| Crystal | Space group | experiment | Functional | Remark | Formation energy [eV/atom] |
|---|---|---|---|---|---|
| PdAl | P213 | PdAl (phase not stated): formation enthalpy = -180 kJ/mol | rSCAN | doubtful: it includes the strain energy of another functional's geometry | -0.94 |
| Ge$_{4}$S$_{2}$SeTe | C2/m, no. 12 | - | DFT-PBEsol | - | -0.20 |
| AsSb$_{3}$Sn$_{4}$Sr$_{2}$ | Cm, no. 8 | - | vdW-DF3-opt1 | doubtful: it includes the strain energy of another functional's geometry | -0.50 |
| strontium thorium bromide SrThBr$_{6}$ | R$\bar{3}$, no. 148 | - | DFT-PBEsol | - | -2.00 |
| titanium platinum silicide TiPt$_{6}$Si$_{4}$ | P$\bar{6}$m2, no. 187 | - | mBEEF | - | -0.75 |
| cadmium metagermanate (CdGeO$_{3}$) | R$\bar{3}$c, no. 167 | - | DFT-PBEsol | - | -1.46 |
| orthorhombic ScTaIr₂ | Cmmm | - | DFT-PBEsol | - | -0.71 |
| chalcopyrite LiInSe2 | I-42d | - | DFT (LDA) | - | -0.85 |
| Ti-Ga-Sn compound Ti$_{2}$GaSn | I$\bar{4}$m2, no. 119 | - | rSCAN | doubtful: it includes the strain energy of another functional's geometry | -0.40 |
| Sb$_{4}$SeTe$_{5}$ | C2/m, no. 12 | - | PET-OMat-S (machine-learned potential) | - | -0.10 |
| Pb4S2SeTe | Cm | - | AM05 | doubtful: it includes the strain energy of another functional's geometry | -0.37 |
| Be$_{2}$S$_{2}$Se$_{3}$TeZn$_{4}$ | C2, no. 5 | - | MACE-MPA-0+D3(BJ) (machine-learned potential) | - | -0.69 |
| HgMg$_{3}$Se$_{2}$Te$_{2}$ | Cmm2, no. 35 | - | LAK | - | -0.89 |
| Na2HgSiS2Se2 | Fmm2 | - | hybrid DFT (HSE06) | - | -0.81 |
| PbSeTeZn | R3m, no. 160 | - | SevenNet-l3i5+D3(BJ) (machine-learned potential) | - | -0.36 |
| In$_{4}$P$_{3}$Sb | R3m, no. 160 | - | SCAN | doubtful: it includes the strain energy of another functional's geometry | -0.25 |